First-principles data

Calculations on one Ni atom on free-standing monolayer h-BN with a four-atom hole (one N and its three neighbours) with r2SCAN+rVV10 (remark: not checked against measurements; leaving the opening costs more) yield a barrier to pass through the sheet from where it lands of 0.05 eV.
With HSE06-D3(BJ)//r2SCAN+rVV10, we obtain for the reaction N-GaMe2* + NH2 → N-GaMe(CH2)* + NH3 (hydrogen abstraction by a radical; following N-H* + GaMe3 → N-GaMe2* + CH4; the grafted Ga is bonded to one N and one NH2 of the surface) on (101̄0) surface of GaN with one NH₂ group on each outermost gallium atom and one hydrogen atom on each outermost nitrogen atom (cell area 0.99 nm²) a theoretical gap of the thin slab with its surface states (before the step) of 3.57 eV, a highest occupied level of the slab (before the step, relative to vacuum) of -5.83 eV, a lowest unoccupied level of the slab (before the step, relative to vacuum) of -2.27 eV, a theoretical gap of the thin slab with its surface states (at the transition state) of 2.76 eV, a theoretical gap of the thin slab with its surface states (after the step, with any gaseous product gone) of 3.53 eV and a highest occupied level of the slab (after the step, with any gaseous product gone, relative to vacuum) of -5.81 eV.